{"compound": "P(ads) on Al₃Sc(111), Al/Sc-terminated", "method": "optB88-vdW//rev-vdW-DF2", "remark": "the same calculation in rev-vdW-DF2 missed its lab check", "ΔE_form (ref. PH₃(g) and H₂(g)) [eV]": -1.31}
{"compound": "missing O atom near the interface of amorphous SiO₂ with amorphous InGaZnO₄", "system": "layer: amorphous InGaZnO₄, distance from interface 1: 5.4 Å, bonded atoms: 2 Ga + 1 In + 1 Zn, Fermi level: VBM of a-InGaZnO₄, reference: O₂ molecules", "method": "HISS", "remark": "one site in one model; not checked against measurements", "formation energy for a defect charge of 0 [eV]": 4.64}
{"compound": "CH₃N on Si-terminated h-MoSi₂(101̄1)", "method": "rev-vdW-DF2", "remark": "this method missed its lab check", "formation energy E_f with respect to gaseous CH₄, NH₃ and H₂ [eV]": 0.16}
{"compound": "Hf(N(CH3)2)3(NH2) adsorbed on Hf/N-terminated HfN(100)", "method": "rev-vdW-DF2", "remark": "this method missed its lab check", "formation energy w.r.t. Hf(s) + CH₄(g) + NH₃(g) + H₂(g) [eV]": -0.21}